Computed values

| Compound | Space group | System | Functional | Remark | Result | experiment |
|---|---|---|---|---|---|---|
| Ba₂Cu₂HfSe₅ | C2/m, #12 | - | r²SCAN | - | formation energy -1.50 eV per atom | - |
| LaPt2Zn4 | P42/mnm | neutral Zn vacancy | r²SCAN | - | change of the net moment by a vacancy 0.00 μB | - |
| BaV₄O₈ | C2/m, #12 | - | HSE06 | the magnetic order is undecided | magnetic moment 0.46 μB per atom | - |
| HSiAsO₃ | Pnma, #62 | - | HSE06 | - | calculated band gap 6.09 eV | - |
| ZnSnP₄O₁₂ | C2/c, #15 | - | HSE06 | - | calculated least direct gap 5.36 eV | - |
| MnFe₆Co | R-3m, #166 | N interstitial (Nᵢ) | r²SCAN | - | binding energy of one added N atom 0.46 eV; volume that one added N atom takes up 3.4 Å³; change of the cell's net moment with one N atom added -1.65 μB | - |
| Ag₂MgSiS₄ | Pc, #7 | ion: Ag, by: vacancy, directions: 3 | HSE06 (on a learned potential's structures, which DFT didn't relax again where its forces were small, with any size correction from that potential's own relaxations, and in HSE06's lattice) | - | migration barrier for Ag by vacancies in all three directions, by HSE06 0.559 eV | - |
| BaGa₂SiS₆ | P1, #1 | - | r²SCAN | - | formation energy -1.23 eV per atom | - |
| Mg₂Ir₃Si | R-3m, #166 | (10-11)-oriented surface | r²SCAN | - | work function 3.60 eV | - |
| AcTaO4 | Cmc21 | - | r²SCAN | - | volume 14.2 Å³ per atom | - |
| MoAl2 | P6222 | - | r²SCAN | - | density 5.46 g/cm³; energy above competing phases 186 meV/atom; cohesive energy 4.44 eV/atom; states at Fermi level 0.64 per eV per atom | - |
| Cd₈Si₈Sb₁₅Te | C2, #5 | - | HSEsol | - | volume 29.4 Å³ per atom | - |
| Ho12Si5S28 | P1 | - | HSE06 | - | formation energy -1.77 eV per atom | - |
| Sc₂AsS | P6₃/mmc, #194 | (10-10)-oriented surface | r²SCAN | - | work function 3.63 eV | - |
| BaCu₂Sb₂ | P4/nmm, #129 | (1 1 2)-oriented surface | r²SCAN | - | surface energy 0.54 J/m² | - |
| mariinskite (BeCr₂O₄) | - | - | r2SCAN+rVV10 | - | volume 8.9 Å³ per atom | - |
| Ca₃Ni₄Cr(SO₄)₈ | P-1, #2 | - | r2SCAN+U | the magnetic order is undecided | magnetic moment 0.08 μB per atom | - |
| NaInCl₄ | C2/m, #12 | - | r2SCAN+rVV10 | - | volume 25.2 Å³ per atom | - |
| orthorhombic TlI | - | - | optB86b-vdW | - | calculated band gap 2.00 eV | band gap 2.79 eV |
| NiAgSn₂ | P-3m1, #164 | - | r2SCAN+rVV10 | - | volume 19.5 Å³ per atom | - |
| Cd₂Sn₂SbP₃ | C2, #5 | (0 0 1)-oriented surface | r2SCAN+rVV10 | about 0.5 eV more on a face of like energy | semilocal electron affinity 4.17 eV; semilocal ionisation energy 4.63 eV | - |
| Ca₃FeRhO₆ | R-3c, #167 | - | HSE06 | - | calculated band gap 2.81 eV | - |
| InSbSi2Te6 | R3 | - | r2SCAN+rVV10 | - | density 5.54 g/cm³; energy above competing phases -2 meV/atom; cohesive energy 3.23 eV/atom | - |
| Os₃Si | P4/mmm, #123 | - | r²SCAN | - | formation energy -0.05 eV per atom | - |